Computed values

Q: What does SG4 give for triclinic Li2CdSiTe4 [P1, #1] (remark: doubtful: it includes the strain energy of another functional's geometry)?
A: The energy of formation is -0.39 eV/atom.

Q: What does PET-OMat-S (machine-learned potential) give for Ag3Cu3Sn2 [R3m]?
A: The energy of formation is 0.06 eV/atom.